Simulation summary

According to r²SCAN, BaHf15O31 (P1) has an electrons per atom (filled shells, Ba 5p) of 5.8, a band centre from the valence band top (filled shells, Ba 5p) of -9.99 eV, an electrons per atom (filled shells, Hf 5d) of 1.7, a band centre from the valence band top (filled shells, Hf 5d) of -3.38 eV, an electrons per atom (filled shells, O 2p) of 5.0 and a band centre from the valence band top (filled shells, O 2p) of -2.39 eV.

At the r²SCAN+rVV10 level, cubic KIrCl₆ (potassium iridium chloride) (F-43m, #216) shows an electrons per atom (filled shells, K 3p) of 6.0, a band centre from the Fermi level (filled shells, K 3p) of -12.03 eV, an electrons per atom (filled shells, Ir 5d) of 6.9, a band centre from the Fermi level (filled shells, Ir 5d) of -3.91 eV, an electrons per atom (filled shells, Cl 3p) of 5.3 and a band centre from the Fermi level (filled shells, Cl 3p) of -2.28 eV.

At the r²SCAN+rVV10 level, Cs3HTe (Pm-3m) shows an electrons per atom (filled shells, Cs 5p) of 6.0, a band centre from the valence band top (filled shells, Cs 5p) of -8.77 eV, an electrons per atom (filled shells, H 1s) of 1.7, a band centre from the valence band top (filled shells, H 1s) of -1.10 eV, an electrons per atom (filled shells, Te 5s) of 1.8 and a band centre from the valence band top (filled shells, Te 5s) of -8.87 eV.

At the r²SCAN level, tetragonal Rh₄AgGa₅ intermetallic (P4/mmm, #123) shows an electrons per atom (filled shells, Rh 4d) of 8.4, a band centre from the Fermi level (filled shells, Rh 4d) of -3.18 eV, an electrons per atom (filled shells, Ag 4d) of 9.7, a band centre from the Fermi level (filled shells, Ag 4d) of -5.72 eV, an electrons per atom (filled shells, Ga 4s) of 1.0 and a band centre from the Fermi level (filled shells, Ga 4s) of -7.93 eV.

At the r²SCAN level, monoclinic Ca₂In₃Si₂ (calcium indium silicide) (C2/m, #12) shows an electrons per atom (filled shells, In 5s) of 1.3, a band centre from the Fermi level (filled shells, In 5s) of -5.14 eV, an electrons per atom (filled shells, In 5p) of 2.1, a band centre from the Fermi level (filled shells, In 5p) of -3.19 eV, an electrons per atom (filled shells, Si 3p) of 3.3 and a band centre from the Fermi level (filled shells, Si 3p) of -2.92 eV.

According to r²SCAN+U, monoclinic MnCrF₅ (manganese chromium fluoride) (C2/c, #15) has an electrons per atom (filled shells, Mn 3d) of 5.1, a band centre from the valence band top (filled shells, Mn 3d) of -1.95 eV, an electrons per atom (filled shells, Cr 3d) of 3.8, a band centre from the valence band top (filled shells, Cr 3d) of -2.86 eV, an electrons per atom (filled shells, F 2p) of 5.7 and a band centre from the valence band top (filled shells, F 2p) of -4.55 eV.

At the r²SCAN+rVV10 level, Rb2GeBr6 (Fm-3m) shows an electrons per atom (filled shells, Rb 4p) of 6.0, a band centre from the valence band top (filled shells, Rb 4p) of -9.32 eV, an electrons per atom (filled shells, Ge 4s) of 1.3, a band centre from the valence band top (filled shells, Ge 4s) of -8.81 eV, an electrons per atom (filled shells, Ge 4p) of 2.1 and an electrons per atom (filled shells, Br 4p) of 5.4.

At the r²SCAN+rVV10 level, monoclinic CsHgAsSe₃ (P2₁/c, #14) shows an electrons per atom (filled shells, As 4p) of 3.0, an electrons per atom (filled shells, Se 4p) of 4.7 and a band centre from the valence band top (filled shells, Se 4p) of -1.98 eV.